Calculated properties

hexagonal niobium disilicide (P6222), oxygen in an interstitial position, H2O and H2 partial pressures of 1 bar each, compound formation neglected; DFT (r2SCAN) (remark: not checked against measurements); log10 of the solubility in O atoms per host atom (100 °C) -28.0; log10 of the solubility in O atoms per host atom (400 °C) -16.5; log10 of the solubility in O atoms per host atom (800 °C) -11.0
threefold-coordinated Ge atom with one dangling bond and three O neighbours, near the interface between GeO2 and Ge(001), 3.7 Å into the amorphous GeO2 from interface 2, total charge 0, reaction: Ge-Cl + H2O → Ge-OH + HCl; r²SCAN+rVV10 (remark: one path at one site in one model; an end point may not be fully relaxed; not checked against measurements); energy of the initial state relative to the neutral passivated site alone and H2O in the gas -0.30 eV; energy of the transition state relative to the neutral passivated site alone and H2O in the gas 0.35 eV; energy of the final state relative to the neutral passivated site alone and H2O in the gas -0.55 eV
amorphous In-Ga-Zn oxide (In:Ga:Zn = 3:2:1), Ga atom (bonded to 5 O; 2.64 Å from the defect) at an O vacancy holding one H (charge +1; as H on metal; the missing O was bonded to 1 In, 2 Ga and 1 Zn; nearest metals Ga at 1.8 Å, In at 2.0 Å, Ga at 2.6 Å, Zn at 3.1 Å and Ga at 3.2 Å); DFT (r2SCAN) (remark: not checked against measurements; a learned potential made the glass; without the cell's charged background, about 0.2 eV higher per unit of positive charge; with the core hole its sign may differ); initial-state Ga 1s binding-energy shift (relative to its element's mean in the defect-free film) 0.26 eV; initial-state Ga 1s binding-energy shift (relative to the same atom without the defect) 0.15 eV
tetragonal polymorph of Hf0.5Zr0.5O2 (P42/nmc) with 6.25% of its cation sites taken by Ga and 6.25% by P, zero stress, one Hf14Zr14Ga2P2O64 special quasirandom structure (SQS); r²SCAN+rVV10 (remark: not checked against measurements; the tetragonal cell is distorted, and is tetragonal only on average); theoretical band gap (counting any defect levels) 4.61 eV
wurtzite gallium(III) nitride, defect pair of manganese incorporated on the gallium sublattice and sulfur incorporated on the nitrogen sublattice, charge 0, spin 5/2, about Cs symmetry, nucleus: Mn with 3 N at 2.02 to 2.03 Å and 1 S at 2.33 Å, part of the defect and with the most spin; hybrid DFT (HSE06) (remark: transition-metal guests' couplings missed their lab check; the orbital term is left out, and may be large); principal ⁵⁵Mn hyperfine value (smallest in size) -66.1 MHz; principal ⁵⁵Mn hyperfine value (middle in size) -66.6 MHz; principal ⁵⁵Mn hyperfine value (largest in size) -76.4 MHz; core-polarization part of the isotropic ⁵⁵Mn hyperfine coupling -219 MHz
Q³ α-cristobalite SiO2(101) surface (4.9 SiOH nm⁻²), band of the antisymmetric C-H stretch of CH3 bonded to C (2 modes per cell) at the reacting site after the step O-H* + Hf(MeCp)2Me(OMe) → O-Hf(MeCp)Me(OMe)* + MeCpH, cell area 1.6 nm²; r²SCAN+rVV10 (remark: such values missed their lab check in r2SCAN+rVV10; the product may have lower forms); harmonic wavenumber of the band's lowest mode 3076 cm-1; harmonic wavenumber of the band's highest mode 3103 cm-1; harmonic wavenumber (as seen by a field normal to the surface) 3082 cm-1; harmonic wavenumber (as seen by a field parallel to the surface) 3095 cm-1
amorphous mixed oxide of indium, gallium and zinc in the atomic proportions 1:3:6, O atom (neighbours Ga at 1.86 Å (which has 4 O), Zn at 2.02 Å (4 O), Zn at 2.03 Å (4 O), Zn at 2.11 Å (4 O)), defect-free, melt-quenched sample 8, broadened by 1 eV, energy scale aligned to the experimental peak of ZnO; r²SCAN with half a core hole (remark: such values missed their lab check; a learned potential made the glass); onset of the O K-edge absorption (where the cross-section reaches 0.25 Mb) 532.67 eV; centroid of the O K-edge absorption (over 528 to 548 eV) 538.88 eV; peak energy of the O K-edge absorption (1st of 4 peaks) 534.8 eV; peak energy of the O K-edge absorption (2nd of 4 peaks) 536.8 eV; peak energy of the O K-edge absorption (3rd of 4 peaks) 541.9 eV; peak energy of the O K-edge absorption (4th of 4 peaks) 545.2 eV
P42/nmc tetragonal Hf0.75Zr0.25O2, Ga on 12.5% of cation sites, compensating O vacancies on 3.12% of O sites, zero stress, one Hf21Zr7Ga4O62 special quasirandom structure (SQS); HSE06 on r²SCAN+rVV10 geometries (remark: not checked against measurements; the tetragonal cell is distorted, and is tetragonal only on average); theoretical band gap (counting any defect levels) 5.52 eV
the reaction SiI* + H* → HI* + Si* on Si-terminated NiSi2(111) precovered with 15.6 Si per nm², 1.15 nm² cell; optB88-vdW//rev-vdW-DF2 (remark: the same calculation in rev-vdW-DF2 missed its lab check on clean surfaces' barriers; an adsorbed state may be short-lived; the surface itself rearranges; no saddle, and the path may rise further); energy of the proposed path's top above the separately adsorbed products 0.61 eV
bare InN(10-10), reaction N2H4(g) → NH2* + NH2* (dissociative adsorption; NH2 goes to the N atom and NH2 to the In atom) at two top atoms that face each other across a trough (bare In and bare N), 1.61 nm² surface cell; rev-vdW-DF2//r²SCAN+rVV10 (remark: r2SCAN+rVV10 missed its lab check on barriers; a barrierless path may exist); activation barrier (from the adsorbed state) 1.89 eV; transition-state energy (relative to the separated reactants) 0.15 eV; reverse barrier 1.96 eV
aqueous-phase scission of the silicon–nitrogen bond in SiF3-NHBH2 (a molecular model for SiBN) by HF, 3 additional explicit H₂O, etchant at 1 mol L⁻¹, associative reaction path; DLPNO-CCSD(T)/CBS//B3LYP-D4 plus ωB97M-V/SMD solvation (remark: this method missed its lab check; ωB97M-V's Si-N barriers are far below those from measured etch rates); Gibbs energy barrier at 25 °C (largest rise from the reactants or any minimum reached first) 48.7 kJ/mol; log10 of the Eyring rate per bond in s⁻¹ (25 °C, 1 mol/L of etchant) 4.3
Ru (P63/mmc), in biaxial tension in (11-20), equal strains in the plane, free along its normal; DFT (r2SCAN) (remark: past the first instability in r2SCAN); strain energy (at 8% biaxial strain) 310.9 meV/atom; strain energy (at 10% biaxial strain) 457.9 meV/atom; strain energy (at 12% biaxial strain) 619.2 meV/atom; strain energy (at 14% biaxial strain) 788.2 meV/atom; strain energy (at 15% biaxial strain) 873.3 meV/atom; strain energy (at 16% biaxial strain) 952.6 meV/atom
CuAu-I ordered InGaAs2 (P-4m2), Pd migration by the interstitial mechanism, an ordered alloy, path: the lowest for long-range travel within one plane, charge 0; DFT (r2SCAN) (remark: a rival form or path lies close; not checked against measurements); migration barrier at a hydrostatic volume change of -1.5% 0.225 eV; migration barrier at a hydrostatic volume change of +1.5% 0.176 eV; migration barrier at -2% biaxial strain in the (001) plane 0.214 eV; migration barrier at -1% strain under uniaxial stress along [100] of the tetragonal cell in the most favourable orientation 0.217 eV; migration barrier at +1% strain under uniaxial stress along [100] of the tetragonal cell in the most favourable orientation 0.204 eV
hydroxylated monoclinic ZrO2 (001) with a bridging OH density of 7.5 nm⁻², reaction O-H* + Ti(NMe2)4 → O-Ti(NMe2)3* + HNMe2 (first ligand exchange), 1.07 nm² supercell; RPBE//r²SCAN+rVV10 (remark: r2SCAN+rVV10 missed its lab check on barriers; no saddle was found; the barrier from the intact adsorbed state is unknown; the path ends above the lowest product, and the step's own rise may be far lower); overall barrier (largest rise from any state to a later one, desorption included) 1.57 eV
gaseous SeI2, name: selenium diiodide; binary-encounter-Bethe (BEB) theory on G0W0 levels//ωB97X-D3(BJ) (remark: not checked against measurements); total electron-impact ionization cross section at 70 eV 15.3 Å²; total electron-impact ionization cross section at 100 eV 13.9 Å²; total electron-impact ionization cross section at 200 eV 9.96 Å²; total electron-impact ionization cross section at 500 eV 5.40 Å²; total electron-impact ionization cross section at 1000 eV 3.17 Å²
ruthenocene on a clean rhenium (0001) surface, undissociated, 0.95 molecules/nm²; rev-vdW-DF2 (remark: the same calculation in r2SCAN+rVV10 missed its lab check; partly dissociated, with a bond stretched by over 18%; at best metastable, as a reacted form is lower in r2SCAN+rVV10); adsorption energy (negative if bound) -2.29 eV
amorphous mixed oxide of indium, gallium and zinc in the atomic proportions 1:3:2, In atom (with a share of the trapped electrons; neighbours O at 2.11, 2.22, 2.35, 2.45 and 2.49 Å; nearest metal In at 2.74 Å; 5.95 Å from the defect) at interstitial H (charge -1; as a hydroxyl; nearest metals Ga at 2.3 Å, Zn at 2.5 Å, Zn at 3.0 Å, In at 3.2 Å and Zn at 3.4 Å); HSE06 ΔSCF on r²SCAN geometries (remark: not checked against measurements; a learned potential made the glass; metals trap two of the electrons, and in HSE06 such forms are almost never as stable as charge +1; without the cell's charged background, about 0.2 eV higher per unit of positive charge); core-level In 3d binding-energy shift (relative to its element's mean in the defect-free film) -0.86 eV
MgO (Fm-3m), B on Mg's site next to a vacancy of Mg, charge 0, spin 1/2, about Cs symmetry, nucleus: O with 6 Mg at 2.08 to 2.14 Å, 2.95 Å from the atom with the most spin, mean of 2 alike; hybrid DFT (HSE06) (remark: HSE06, which gave the structure, may spread the hole too far); isotropic ¹⁷O hyperfine coupling a -2.42 MHz; axial ¹⁷O hyperfine coupling b (A∥ = a + 2b) -5.50 MHz; quadrupole coupling eQVzz/h of ¹⁷O -0.82 MHz; field-gradient asymmetry η 0.75; net spin on the atom (in its Voronoi cell) 0.030 electrons; net s spin on the atom (in its PAW sphere) 0.001 electrons
CaF2 (Fm-3m), interstitial Pd, with the pure elements as reservoirs; hybrid DFT (HSE06) (remark: a lower state may be missing; a hybrid suits this metal reservoir poorly; not checked against measurements); formation energy with Fermi level in mid gap 4.10 eV; most stable charge with Fermi level in mid gap 1 e; formation energy with Fermi level at valence band top (charge +3) -4.54 eV; formation energy with Fermi level at valence band top (charge +2) -3.75 eV; formation energy with Fermi level at valence band top (charge +1) -0.62 eV; formation energy with Fermi level at valence band top (charge 0) 4.62 eV
trigonal tantalum hemicarbide (P-3m1), cadmium in an interstitial position; RPBE on r²SCAN geometries (remark: not checked against measurements; it pushes an atom of C off its site); solution energy (against bulk Cd) 8.51 eV
a-GeSe, reaction Ge-Se + H2O → Ge-OH + H-Se of one molecule with one Ge-Se bond, state: pre-reaction complex, site: one bond selected for low TS energy, length: 2.52 Å, attacked Ge neighbours: 3 Se, leaving Se neighbours: 2 Ge, bond angle at leaving Se: 89°; r²SCAN+rVV10 (remark: a learned potential made the glass); distance from the attacked Ge to the leaving Se 2.52 Å; distance from the attacked Ge to the molecule's O 3.98 Å; distance from the molecule's O to the transferred H 0.98 Å; distance from the leaving Se to the transferred H 3.79 Å
a-InGaZnO4 with OH (reconstructed) + 1.7 HCl nm⁻², recoil ejection of GaCl from the surface, recoil group: whole GaCl, direction: outward normal, Ga-O bonds to surface: 3, depth of group's Ga below highest atom: 1.71 Å, cell: 1.16 nm², temperature: 0 K; RPBE on r²SCAN geometries (remark: not checked against measurements; a learned potential made the glass); frozen-atom removal energy (to take neutral GaCl far away with every atom frozen) 6.70 eV
substitutional Ag on the Si site 0.5 Å below the Si/Ti-terminated C54-TiSi2(131) surface, lattice parameters a < b < c; BEEF-vdW on rescaled rev-vdW-DF2 geometries (remark: the same calculation in rev-vdW-DF2 missed its lab check on pure metals); substitution energy (Ag taken from solid Ag, Si returned to solid Si) 0.91 eV; segregation energy (from the like site 4.6 Å deep, negative if this site is favored) -1.56 eV
pristine (110) facet of Ta, ordered monolayer of the carboxylic acid C13H10O2 (R-COOH → RCOO* + ½ H2, R = biphenyl-4-yl), coverage 4.35 molecules nm⁻², 2 per surface cell; r²SCAN+rVV10 on rev-vdW-DF2 geometries (remark: this kind of calculation missed its lab check; such changes were mostly too negative; a carboxylate has bent over, and binds through its carbon too); change in work function on coating -1.35 eV